With r2SCAN shifted to the HSE06 gap, we obtain for Ba₃Pb(SO₄)₄ (Pm) a direct absorption edge (α = 1 μm⁻¹) of 6.60 eV, a theoretical absorption edge offset above Eg of 0.02 eV, a direct absorption edge (α = 10 μm⁻¹) of 6.98 eV, a direct absorption coefficient at 589 nm of 0.00 per μm and an ideal solar cell efficiency η (thickness L = 0.5 μm, direct absorption) of 0.0 %.

With r2SCAN meta-GGA, we obtain for La(H₂PO₂)₃ (P1̄) a cell volume per atom of 12.2 Å³ per atom.

Calculations on rock-salt DySb with r2SCAN+rVV10 yield an average Bader volume of Dy of 18.1 Å³ and an average Bader volume of Sb of 40.2 Å³.

With r2SCAN meta-GGA, we obtain for Hf₄AlP (I422) a C11 of 239 GPa, a C12 of 88.4 GPa, a C13 of 81.4 GPa, a C33 of 270 GPa, a C44 of 109 GPa and a C66 of 91.7 GPa.

Calculations on Ca₃Au₄Zn₂ (C2/m) with r2SCAN meta-GGA yield a C44 of 20.8 GPa, a C55 of 24.9 GPa, a C66 of 25.3 GPa, a C15 of -6.5 GPa, a C25 of -17.3 GPa and a C35 of -11.9 GPa.

With r2SCAN+U, we obtain for CdInVF₆ (C2) a net magnetic moment μ of 0.22 μB/atom.

With r2SCAN meta-GGA, we obtain for Ni₄Pd₅ (I4/mmm) a colour parameter L* of 86, a CIELAB a* (+ red, − green) of 1, a color parameter b* of 4 and a CIELAB chroma of 4.

Calculations on LaRu4P3 (P4/mmm) with r2SCAN meta-GGA yield a real part of the dielectric function at 633 nm of 4.1 and an imaginary part of the dielectric constant at a wavelength of 633 nm of 13.